PET-OMAD-S (machine-learned potential) run on SnGeSi4 (space group Imm2) finished: elastic Debye temperature = 376.0 K
MACE-MPA-0 (machine-learned potential) run on GdCo3Ni2 (space group Cmmm) (remark: not the ground state) finished: elastic Debye temperature = 367.5 K
DFT-r2SCAN run on CuAu-ordered GaAs0.5P0.5 finished: elastic Debye temperature = 391.6 K
DFT-PBE run on ScGaF6 (space group R-3) finished: elastic Debye temperature = 378.0 K
PET-OMAD-S (machine-learned potential) run on ScInN2 (space group P4/mmm) finished: elastic Debye temperature = 609.4 K
SevenNet-0 (machine-learned potential) run on ZrSnSiGeO8 (space group Pmmm) finished: elastic Debye temperature = 624.6 K
PET-OMAD-S+D3(BJ) (machine-learned potential) run on Na4InVO6 (space group Cm) finished: elastic Debye temperature = 340.4 K
MACE-MPA-0 (machine-learned potential) run on MgZnSnO4 (space group Imma) finished: elastic Debye temperature = 480.1 K
DFT-PBE run on BaCaSn2O6 (space group Fm-3m) finished: elastic Debye temperature = 521.1 K
PET-MAD-S 1.6 (machine-learned potential) run on In2Ga2Sb3P (space group R3m) finished: elastic Debye temperature = 226.5 K
vdW-DF-C09 run on KNaZn2F6 (space group Fm-3m) finished: elastic Debye temperature = 445.4 K
MACE-MPA-0 (machine-learned potential) run on ordered CdTe0.25Se0.75 (space group P-43m) finished: elastic Debye temperature = 166.5 K
PET-OMAD-S+D3(BJ) (machine-learned potential) run on Mg4Sn3SiN8 (space group P3m1) finished: elastic Debye temperature = 471.2 K
DFT-PBEsol run on SiGeN2O (space group P21) finished: elastic Debye temperature = 625.7 K
DFT (LDA) run on ordered Sc0.5Al0.5N (space group P4/mmm) finished: elastic Debye temperature = 1018 K
MACE-MPA-0+D3(BJ) (machine-learned potential) run on ScSiGeNbO8 (space group I-4m2) finished: elastic Debye temperature = 620.3 K
PET-OMAD-S (machine-learned potential) run on ZrGeSi4N8 (space group Pm) finished: elastic Debye temperature = 575.6 K
SevenNet-0 (machine-learned potential) run on ScAl2GaO6 (space group R3) finished: elastic Debye temperature = 714.2 K
DFT-r2SCAN run on In2Ga4P3As3 (space group P1) finished: elastic Debye temperature = 345.7 K
MACE-MPA-0 (machine-learned potential) run on MgZnSnGeO6 (space group R3) finished: elastic Debye temperature = 520.2 K
SevenNet-0 (machine-learned potential) run on Sc2TaNbO8 (space group Immm) finished: elastic Debye temperature = 543.0 K
rigid-ion Morse (force field) run on TiZrSnSiO8 (space group P-1) finished: elastic Debye temperature = 721.7 K
SevenNet-l3i5 (machine-learned potential) run on ZnCdMn4S8 (space group F-43m) finished: elastic Debye temperature = 258.9 K
SevenNet-l3i5 (machine-learned potential) run on InGa2AlO6 (space group R3) finished: elastic Debye temperature = 561.1 K